Calculated properties

Li2Ce4N4S3 [I4/mmm] by r2SCAN+rVV10 -> formation energy -1.83 eV/atom
Me2NSiHF2 (T = 400 °C) by B3LYP-D3(BJ) -> saddle energy on oxide 0.30 eV, reaction energy on oxide -0.64 eV
Cu9Rb2S6 [Pmm2] by r2SCAN -> volume 18.6 Å³/atom
Si: the Si(001) surface with 2 Ge, 1 Sb and 1 Si added, structure c9624f by r2SCAN -> energy from the start -0.25 eV
four-coordinate O with Ti and Mg neighbors in Y2O3 (Δμ(O) = −2 eV) by r2SCAN (Freysoldt) -> relaxation energy of the first electron 0.987 eV, optical depth of the first electron 1.97 eV
As2CuLaZn [P3m1] by r2SCAN -> formation energy -0.85 eV/atom
Ba2Cl2S4W [C2], (201) surface by r2SCAN+rVV10 -> semilocal ionisation energy 6.06 eV, semilocal electron affinity 4.19 eV
S4SnZr [P2/m] by HSE06+D3 -> magnetic moment 0.00 μB/atom